Calculated properties

At the PBEsol level, Mg1 S1 Se1 Zn1 (space group P3m1) shows a lattice constant a of 3.972 Å, a lattice constant c of 6.576 Å, a density of 3.709 g/cm³, a mean distance to the nearest neighbour of 2.419 Å, a shortest distance from Se to its first shell of neighbours of 2.438 Å and a longest distance from Se to its first shell of neighbours of 2.502 Å.
At the GFN1-xTB (tight binding) level, α-tin (space group Fd3̄m) (-1.6% uniaxial deformation along [110]) shows an energy relative to the unstrained cell of 1.652 meV/atom and a uniaxial stress, positive in tension of -0.933 GPa.
At the LDA level, tetragonal barium peroxide (at p = 7.5 GPa) shows an electron effective mass of 0.51 electron masses.
At the SevenNet-0 (machine-learned potential) level, C3 Hf2 Nb2 (space group I4/mmm) shows an elastic constant C44 of 74.01 GPa, a Poisson's ratio (Hill average) of 0.315, a longitudinal speed of sound in a polycrystal of 5.928 km/s, a transverse speed of sound in a polycrystal of 3.083 km/s and an elastic Debye temperature of 431.4 K.